An In atom (bonded to 5 O; to 6 O without the defect; 2.70 Å from the defect) at an O vacancy (charge 0; the missing O was bonded to 2 In and 1 Ga; nearest metals Ga at 1.8 Å, In at 1.8 Å, In at 2.7 Å, Ga at 2.9 Å and Zn at 3.3 Å) in low-density amorphous InGaZnO4 (5.53 g/cm³) was studied in r2SCAN meta-GGA (remark: not checked against measurements; a learned potential made the glass; with the core hole its sign may differ), where its initial-state contribution to the In 1s binding energy shift from the average over In atoms in the defect-free film equals 0.23 eV and its initial-state In 1s core-level binding energy shift relative to the same atom in the defect-free structure equals 0.33 eV.